Computed values

SiH8 (space group I-4m2), at 0.5 GPa; vdW-DF-C09; orientationally averaged effective hole mass (harmonic average): 3.024 m₀
C10H10O2S2 (space group C2/c), -0.75% biaxial strain in the (010) plane; HSE06+D3; computed lowest direct bandgap: 4.777 eV; E(ε) − E(0): 0.219 meV/atom; mean in-plane stress (negative in compression): -0.227 GPa
monoclinic TaMo₂W₃Al₂ (space group C2, monoclinic), -0.5% biaxial strain in the (001) plane; r²SCAN; a-axis length: 7.021 Å; lattice parameter b: 7.023 Å; unit-cell edge length c: 5.029 Å; mass density: 13.10 g/cm³; mean distance to the closest neighbouring atom: 2.563 Å; min. Mo–1NN distance: 2.482 Å
tetragonal UCoP₂ (space group P4/nmm, tetragonal), +2% uniaxial strain along [001]; LDA+SOC; electronic density of states near the Fermi level (within about 0.2 eV): 1.835 states/eV per atom; maximum atom-resolved spin moment: 0.924 Bohr magnetons; largest orbital moment magnitude on any atom: 1.233 Bohr magnetons
cubic ordered RbMg₀.₅Hg₀.₅F₃ (space group Fm3̄m, cubic); PET-MAD-S 1.6 (machine-learned potential) (remark: without LO-TO splitting); highest optical phonon frequency at Γ: 495 cm^-1
trigonal CsMoSeO₆ (space group P312, trigonal); PBEsol+DMFT; largest local d moment surviving at long times in the paramagnet: 0.218 Bohr magnetons; maximum instantaneous local moment of a d shell: 1.584 Bohr magnetons; quasi-particle mass in units of the bare band mass: 1.245
trigonal Co₅Pd₄Ni (space group P3m1, trigonal), +1% uniaxial strain along [1-100]; r²SCAN; computed electronic band gap: 0.0 eV
HfV2TiN2 (space group Pm); SevenNet-l3i5 (machine-learned potential) (remark: doubtful: it relaxed to a cell whose proportions differ from the given one's by over 8%); shear modulus (VRH average): 82.45 GPa; modulus of elasticity (Hill average): 220.1 GPa; Poisson's ratio (Hill): 0.335; aggregate compressional wave velocity VP: 6.384 km/s; polycrystalline shear wave velocity: 3.182 km/s; Debye temperature derived from elastic moduli: 462.9 K
orthorhombic PbMgSn₃Se₂Te₃ (space group Amm2, orthorhombic), -1% biaxial strain in the (001) plane; r²SCAN; a-axis length: 6.146 Å; lattice parameter b: 6.148 Å; unit-cell edge length c: 31.16 Å; mass density: 6.365 g/cm³; mean distance to the closest neighbouring atom: 2.942 Å; min. Sn–1NN distance: 2.834 Å
monoclinic V₃Si₅Ge (space group C2, monoclinic); PET-MAD-S 1.6 (machine-learned potential); bulk modulus B: 169 GPa
tetragonal HfTi₄MoSi₄ (space group P4/m, tetragonal); GGA-PBEsol; electronic density of states near the Fermi level (within about 0.2 eV): 0.460 states/eV per atom
Ba2Al3GaO8 (space group P3); r²SCAN; formation energy: -3.1 eV atom⁻¹
ZrRuFeAl (space group F-43m); LDA; electronic density of states near the Fermi level (within about 0.2 eV): 1.002 states/eV per atom; average band velocity magnitude at EF: 2.680 10⁵ m/s; spin polarization P close to the Fermi level: -36.59 %; maximum atom-resolved spin moment: 0.422 Bohr magnetons
tetragonal MnGaGe (space group P4/nmm, tetragonal), spins alternating (001) planes; r²SCAN; cell volume per atom: 16 A^3/atom
orthorhombic Fe₄Co₄PtNi (space group Amm2, orthorhombic); r²SCAN (remark: doubtful: it includes the strain energy of another functional's geometry); formation energy: -0.1 eV atom⁻¹
rhombohedral CaLa₂ZrO₆ (space group R3̄, rhombohedral); DD-r²SCANH; computed electronic band gap: 6.8 eV